Simulation summary

| Crystal | Symmetry | Method | Result |
|---|---|---|---|
| C2ClTi3 | P-3m1, #164 | phonons alone in PBEsol, at 300 K | electron mean free path at room temperature 4.5 nm |
| F5KNi | P2_12_12_1, #19 | HSE06 | calculated band gap 3.38 eV |